Calculated properties

- bare Mo(110) following chlorine adsorption, 4.8 × 10¹⁴ cm⁻² Cl added, 0.84 nm² cell: r2SCAN+rVV10 (remark: from a provisional projection) initial mean ICOHP of intact Mo–Mo backbonds, surface Mo later bonded to 1 added Cl -2.27 eV, bond-averaged ICOHP for intact back bonds from surface Mo with 1 added Cl to neighboring Mo, after modification -2.17 eV